First-principles data

alpha-cristobalite SiO$_{2}$ (101) surface carrying 4.9 × 10¹⁴ single silanols/cm², band of the Si-O stretch of OH bonded to Si (mixed with the motion of the slab's own bonds; the lower in wavenumber of 2 such; one mode per cell) at the reacting site after the step O-Hf(C5H5)(NMe2)2* → O-HfH(C5H5)(NMe2)* + MeN=CH2 (earlier: HfCp(NMe2)3 binds at O-H and loses NMe2 as HNMe2), 1.6 nm² per periodic cell
functional: DFT-PBEsol
remark: not checked against measurements; the product may have lower forms; rough, from few k-points
infrared intensity (per cell, summed over both in-plane directions): 32 km/mol